Computed values

La6As2Se3S (C2); DFT-PBEsol; volume: 27 Å3/atom
CdZr3N (Pmmm); MACE-MPA-0 (machine-learned potential); ΔE$_f$: -0.8 eV/atom
Ca$_2$AuBi (No. 225), -1.5% (001) biaxial strain; PET-OMat-S (machine-learned potential); strain-induced change in total energy: 3.644 meV/atom; average in-plane normal stress (+ tensile, − compressive): -1.407 GPa
VTi$_2$SiC$_4$ (No. 156), at the lattice parameters of WTi$_2$SiC$_4$; DFT-PBEsol; minimum optical phonon frequency ω$_{min}$ at the Γ point (imaginary modes negative): 81.46 cm^-1